Sc6BiO12 (space group R-3); HSE06; calculated bandgap 0.0 eV